Computed values

When dichlorobis(cyclopentadienyl)hafnium adsorbed on a full inhibitor layer of aniline (bound by aniline + OH* → C6H6N* + H2O; 4.2 per nm²), less one molecule per cell, on amorphous HfO₂ surface with an OH density of 6.7 nm⁻² (slab cell with a surface area of 1.19 nm²) is calculated with r²SCAN+rVV10 (remark: one patch of a glass that a learned potential made), the shortest adsorbate–surface Cl–H distance (Cl of the adsorbate, H of the surface) is 2.65 Å, the precursor Hf height above the top non-hydrogen atom of the undisturbed layer is 0.6 Å and the adsorbate net charge from Bader analysis is 0.00 e.
We ran LAK + Boltzmann transport with a constant mean free path on Pt₂MgCa₂ (Immm, No. 71) (r2SCAN-optimized geometry with lattice parameters a < b < c) (remark: the same calculation in r2SCAN missed its lab check; a component's sign depends on the scattering that is assumed) and found that its ordinary low-field Hall coefficient RH for B ∥ a at 295 K (negative for electrons) is -0.207 ×10⁻¹⁰ m³/C, its ordinary Hall coefficient R0 at 295 K in a weak field parallel to b (negative for electron-like carriers) is -1.58 ×10⁻¹⁰ m³/C, its ordinary Hall resistivity per unit field ρH/B at 295 K for weak B along c (negative for electron-like conduction) is -0.626 ×10⁻¹⁰ m³/C and its 295 K ordinary Hall coeff. (low field, avg. over directions, − for electrons, + for holes) is -0.806 ×10⁻¹⁰ m³/C.
When the sublimation Zn2(C10H14NO)2(Et)2(s) → Zn2(C10H14NO)2(Et)2(g) (C10H14NO has SMILES Cc1cccc(CC(C)(C)[O-])n1) (molecular crystal, space group P1, 1 formula unit per primitive cell) is calculated with r²SCAN+rVV10//rev-vdW-DF2 (remark: the same calculation in rev-vdW-DF2 missed its lab check on differences between like compounds), the ΔE_sub (static, no vibrations) is 175.6 kJ/mol and the estimated sublimation enthalpy ΔH_sub at 298 K (static ΔE_sub − 2RT) is 170.6 kJ/mol.
We ran HSE06 ΔSCF on r²SCAN geometries on the nearest metal to an H on metal at an O vacancy holding one H (charge -1; with two electrons trapped on metals) in low-density a-InGaZnO₄ (ρ = 5.53 g/cm³) (remark: not checked against measurements; a learned potential made the glass; some sites may ionize in a larger cell; most sites include a lasting rearrangement of the glass; most sites are probably less stable than at charge +1) and found that its Zn 2p ΔBE spread (1σ over the 5 selected sites that are Zn) is 0.23 eV.